Computed values

compound & system & theory & remark & ¹⁷O quadrupolar coupling constant C_Q [MHz] & EFG asymmetry parameter η \\
\hline
amorphous InGaZnO₄ & O atom (neighbours Ga at 2.05 Å (which has 6 O), In at 2.11 Å (6 O), In at 2.15 Å (3 O), In at 2.25 Å (5 O); 2.14 Å from the defect) at an O vacancy (charge 0; the missing O was bonded to 3 In and 1 Ga; nearest metals In at 1.7 Å, In at 2.2 Å, Ga at 2.2 Å, In at 2.3 Å and Ga at 3.5 Å) & r2SCAN & such values missed their lab check; a learned potential made the glass; it may ionize in a larger cell & 0.99 & 0.30 \\